Calculated properties

HCO* dissociation to CH* + O* over Si-precovered, Si-terminated Mo3Si(110) (17.7 adatoms/nm²), slab cell with a surface area of 1.35 nm² by rev-vdW-DF2 (remark: the surface itself rearranges; the search may have missed a lower arrangement of the layer) -> C-O distance in the transition state (breaking bond) 1.74 Å, magnitude of the transition state's imaginary frequency (rigid slab) 433 cm-1, net Bader charge on the adsorbate in the transition state -2.35 e, zero-point correction to the forward barrier -0.05 eV